Computed values

cubic Hg3O12SrTi4 (Im-3, cubic) by the study of doping limits (r²SCAN, against HSE06's band edges) => n-type dopability limit below the conduction-band minimum (CBM) 1.33 eV
monoclinic Cu2HgS2SnTe2 (C2, monoclinic) by the study of doping limits (r²SCAN+rVV10, against HSE06's band edges) => n-type dopability limit below the conduction-band minimum (CBM) 0.21 eV, p-type pinning level E_pin − E_VBM -0.02 eV, doping limit (lesser of n-type and p-type) -0.02 eV
monoclinic ordered Mg0.75Zn1.25PtO4 (P2, monoclinic) by the study of doping limits (r²SCAN, against HSE06's band edges) => n-type dopability limit below the conduction-band minimum (CBM) 1.19 eV, p-type pinning level E_pin − E_VBM 0.89 eV, doping limit (lesser of n-type and p-type) 0.89 eV
monoclinic Cu2NaScSe6Si2 (C2, monoclinic) by the study of doping limits (r²SCAN+rVV10, against HSE06's band edges) => n-type dopability limit below the conduction-band minimum (CBM) 1.21 eV
TeO3 (R-3c) by the study of doping limits (r²SCAN, against HSE06's band edges) => n-type dopability limit below the conduction-band minimum (CBM) -2.06 eV, p-type pinning level E_pin − E_VBM 1.03 eV
tetragonal BaCuLiSiTe4 (I-4, tetragonal) by the study of doping limits (r²SCAN, against HSE06's band edges) => n-type dopability limit below the conduction-band minimum (CBM) 0.81 eV
monoclinic barium dititanate (BaTi2O5) (C2, monoclinic) by the study of doping limits (r²SCAN, against HSE06's band edges) => n-type dopability limit below the conduction-band minimum (CBM) -0.32 eV
GeSi3H2Br2 (Pm) by the study of doping limits (r²SCAN+rVV10, against HSE06's band edges) => n-type dopability limit below the conduction-band minimum (CBM) 0.49 eV
orthorhombic GeSi2 (Imma, orthorhombic) by the study of doping limits (r²SCAN, against HSE06's band edges) => n-type dopability limit below the conduction-band minimum (CBM) -1.05 eV
chalcopyrite MgSb2Sn by the study of doping limits (r²SCAN+rVV10, against HSE06's band edges) => n-type dopability limit below the conduction-band minimum (CBM) 0.02 eV, p-type pinning level E_pin − E_VBM 0.14 eV
B20 GeRu by the study of doping limits (r²SCAN, against HSE06's band edges) => n-type dopability limit below the conduction-band minimum (CBM) 0.01 eV, p-type pinning level E_pin − E_VBM -1.23 eV
rhombohedral CaInSe8Y3Zn (R3m, rhombohedral) by the study of doping limits (r²SCAN+rVV10, against HSE06's band edges) => n-type dopability limit below the conduction-band minimum (CBM) -0.91 eV, p-type pinning level E_pin − E_VBM 1.22 eV, doping limit (lesser of n-type and p-type) -0.91 eV
pyrochlore Nd2O7Pt2 by the study of doping limits (r²SCAN, against HSE06's band edges) => n-type dopability limit below the conduction-band minimum (CBM) -0.10 eV, p-type pinning level E_pin − E_VBM -0.71 eV
tetragonal ordered NaGa0.5Al0.5S2 (I-42m, tetragonal) by the study of doping limits (r²SCAN, against HSE06's band edges) => n-type dopability limit below the conduction-band minimum (CBM) 2.02 eV
rhombohedral BiK2NbO6 (R3, rhombohedral) by the study of doping limits (r²SCAN, against HSE06's band edges) => n-type dopability limit below the conduction-band minimum (CBM) -0.47 eV, p-type pinning level E_pin − E_VBM 1.58 eV
Cd2Ge2AsP3 (C2) by the study of doping limits (r²SCAN, against HSE06's band edges) => n-type dopability limit below the conduction-band minimum (CBM) -0.10 eV, p-type pinning level E_pin − E_VBM -0.09 eV
tetragonal Br2Cl4Li2Ti (P4_2/mnm, tetragonal) by the study of doping limits (r²SCAN, against HSE06's band edges) => n-type dopability limit below the conduction-band minimum (CBM) 0.49 eV
tetragonal Ag2HgS4Si (I-42m, tetragonal) by the study of doping limits (r²SCAN, against HSE06's band edges) => n-type dopability limit below the conduction-band minimum (CBM) 0.45 eV, p-type pinning level E_pin − E_VBM 0.35 eV
monoclinic CuInMo2O8 (C2/c, monoclinic) by the study of doping limits (r²SCAN, against HSE06's band edges) => n-type dopability limit below the conduction-band minimum (CBM) 0.53 eV, p-type pinning level E_pin − E_VBM 0.10 eV
alpha-bismuth tetratitanate by the study of doping limits (r²SCAN, against HSE06's band edges) => n-type dopability limit below the conduction-band minimum (CBM) 0.55 eV, p-type pinning level E_pin − E_VBM 1.52 eV
triclinic O6SSi3 (P1, triclinic) by the study of doping limits (r²SCAN, against HSE06's band edges) => n-type dopability limit below the conduction-band minimum (CBM) 0.54 eV
K2GeTeS2 (C2/m) by the study of doping limits (r²SCAN+rVV10, against HSE06's band edges) => n-type dopability limit below the conduction-band minimum (CBM) 0.40 eV
Ga4Sb3As (I-42m) by the study of doping limits (r²SCAN+rVV10, against HSE06's band edges) => n-type dopability limit below the conduction-band minimum (CBM) -0.24 eV, p-type pinning level E_pin − E_VBM -0.85 eV, doping limit (lesser of n-type and p-type) -0.85 eV
orthorhombic MgO6Zn5 (Pmn2_1, orthorhombic) by the study of doping limits (r²SCAN, against HSE06's band edges) => n-type dopability limit below the conduction-band minimum (CBM) -1.42 eV, p-type pinning level E_pin − E_VBM 0.31 eV